First-principles data

With PBE0, we obtain for tetragonal CsPb2Br5 (on the r2SCAN+rVV10 structure) a calculated least direct gap of 4.80 eV. With r2SCAN0, we obtain for monoclinic K2 S5 Sn2 [C2/c] (on the r2SCAN+rVV10 structure) a calculated least direct gap of 3.51 eV.